rock-salt GaTe (Fm-3m), bromine substituting for tellurium, substitution level 1/27 by PBEsol+D3(BJ) (remark: doubtful: it includes the strain energy of another functional's geometry) => substitution energy -0.4 eV
PdP3 (Im-3), B substituting for P, 1 in 24 by r²SCAN+rVV10 => substitution energy 1.1 eV
Sn2Ge9Si (P3m1), antimony substituting for tin (site 1 of 2), substitution level 1/8 by LDA (remark: doubtful: it includes the strain energy of another functional's geometry) => substitution energy 0.4 eV
ZrNbV4 (F-43m), scandium substituting for zirconium, substitution level 1/4 by LAK (remark: doubtful: it includes the strain energy of another functional's geometry) => substitution energy 0.8 eV
ferroelectric LiNbO3 (R3c), germanium substituting for lithium, substitution level 1/8 by PET-OMat-S (machine-learned potential) => substitution energy 3.5 eV
Zr5RuSb3 (P63/mcm), germanium substituting for antimony, substitution level 1/12 by PBEsol => substitution energy -0.2 eV
ScCu2O4 (C2/c), lutetium substituting for scandium, substitution level 1/4 by r2SCAN (remark: doubtful: the cells may differ in a second way, such as a distortion that only some of them made, so their differences needn't come from the stated change) => substitution energy -0.6 eV
VMoC (Pca21), boron substituting for carbon, substitution level 1/8 by PET-MAD-S 1.6 (machine-learned potential) => substitution energy 0.5 eV
cubic double perovskite Sr2AlNbO6, germanium substituting for aluminum, substitution level 1/4 by r²SCAN+D3(BJ) (remark: doubtful: it includes the strain energy of another functional's geometry) => substitution energy 5.7 eV
YSc2In3Te6 (C2/m), iodine substituting for tellurium (site 1 of 2), substitution level 1/18 by r2SCAN => substitution energy 0.5 eV
Al2BP2As (I-4m2), germanium substituting for phosphorus, substitution level 1/18 by r2SCAN => substitution energy 1.8 eV
K2ScBiTe4 (P2/m), tin substituting for bismuth, substitution level 1/4 by HSE06 (remark: doubtful: it includes the strain energy of another functional's geometry) => substitution energy 0.5 eV
Nb3In (Pm-3n), molybdenum substituting for niobium, substitution level 1/24 by r2SCAN => substitution energy 0.2 eV
zinc-blende GaSb, phosphorus substituting for antimony, substitution level 1/16 by LAK (remark: doubtful: it includes the strain energy of another functional's geometry) => substitution energy -0.1 eV
ScPd5Te (P4/mmm), bromine substituting for tellurium, substitution level 1/4 by HSE06 => substitution energy 1.8 eV
Mg3Pb3P2TeO14 (P321), antimony substituting for phosphorus, substitution level 1/4 by TM (remark: doubtful: it includes the strain energy of another functional's geometry) => substitution energy 4.7 eV